Sc₃K₃Se₂STe₃ (Cm), ε = +1.6% along [100], all other strain components zero
functional: PBEsol
remark: without LO-TO splitting
highest optical phonon frequency at Γ: 266 cm^-1

lead aluminum niobium oxide (Pb₂AlNbO₆) (Fm3̄m)
functional: PBEsol
remark: without LO-TO splitting
highest optical phonon frequency at Γ: 805 cm^-1

Hf2PSe2 (R-3m)
functional: HSE06+D3(BJ)
remark: without LO-TO splitting
highest optical phonon frequency at Γ: 397 cm^-1

Y₂Ir₂In intermetallic (Immm)
functional: PET-OMat-S (machine-learned potential)
remark: without LO-TO splitting
highest optical phonon frequency at Γ: 183 cm^-1

Sr2CuO3 (Immm), +2% uniaxial strain along [001]
functional: HSE06
remark: without LO-TO splitting
highest optical phonon frequency at Γ: 539 cm^-1

AgScSnO4 (I-4)
functional: r²SCAN+D3(BJ)
remark: without LO-TO splitting
highest optical phonon frequency at Γ: 756 cm^-1

mercury indium gallium telluride (HgInGaTe₄) (I4̄)
functional: PET-OMat-S (machine-learned potential)
remark: without LO-TO splitting
highest optical phonon frequency at Γ: 196 cm^-1

L12 SnPd₃
functional: r²SCAN
remark: without LO-TO splitting
highest optical phonon frequency at Γ: 198 cm^-1

Ga2Al3Sb5 (R3m), at 4 GPa
functional: r²SCAN
remark: without LO-TO splitting
highest optical phonon frequency at Γ: 353 cm^-1

zirconium iridium antimonide (ZrIrSb) (F4̄3m)
functional: LDA
remark: without LO-TO splitting
highest optical phonon frequency at Γ: 208 cm^-1

HgPb₄S₂Se₃ (R3m)
functional: PET-OMAD-S (machine-learned potential)
remark: without LO-TO splitting
highest optical phonon frequency at Γ: 222 cm^-1

TiTaNbIr intermetallic (F4̄3m), -1.5% (001) biaxial strain
functional: HSE06
remark: without LO-TO splitting
highest optical phonon frequency at Γ: 267 cm^-1

2H-CuScO₂ (P6₃/mmc), ε_[11̄00] = -3%, uniaxial
functional: r²SCAN+D3(BJ)-ATM
remark: without LO-TO splitting
highest optical phonon frequency at Γ: 755 cm^-1

Sr₂Ag₃In intermetallic (Cm), at 1 GPa
functional: PET-MAD-S 1.6 (machine-learned potential)
remark: without LO-TO splitting
highest optical phonon frequency at Γ: 148 cm^-1

FeCu4In (F-43m)
functional: PBEsol
remark: not the ground state; without LO-TO splitting
highest optical phonon frequency at Γ: 359 cm^-1

ZnHfO3 (R3c), on the lattice of ZnTiO3
functional: PBEsol
remark: without LO-TO splitting
highest optical phonon frequency at Γ: 832 cm^-1

gallium niobate (C2/m)
functional: PET-OMAD-S (machine-learned potential)
remark: without LO-TO splitting
highest optical phonon frequency at Γ: 893 cm^-1

V₃In intermetallic (Cmmm)
functional: HSE12s
remark: without LO-TO splitting
highest optical phonon frequency at Γ: 292 cm^-1

magnesium mercury sulfide (MgHgS₂) (R3̄m)
functional: PET-OMAD-S+D3(BJ) (machine-learned potential)
remark: without LO-TO splitting
highest optical phonon frequency at Γ: 391 cm^-1

SmBi2O4Br (P4/mmm)
functional: MACE-MPA-0 (machine-learned potential)
remark: without LO-TO splitting
highest optical phonon frequency at Γ: 514 cm^-1

TiTa3Nb2C3 (P3m1)
functional: PET-OMat-S (machine-learned potential)
remark: without LO-TO splitting
highest optical phonon frequency at Γ: 626 cm^-1

magnesium aluminum germanide (MgAl₂Ge₂) (P3̄m1)
functional: r²SCAN
remark: without LO-TO splitting
highest optical phonon frequency at Γ: 325 cm^-1

Sc₂MgCAs (P4/mmm), lattice parameters set to MgSc₂CSb values
functional: r²SCAN
remark: without LO-TO splitting
highest optical phonon frequency at Γ: 584 cm^-1

ScIr₂Ga intermetallic (Fm3̄m), -2% (110) biaxial strain
functional: r²SCAN
remark: without LO-TO splitting
highest optical phonon frequency at Γ: 312 cm^-1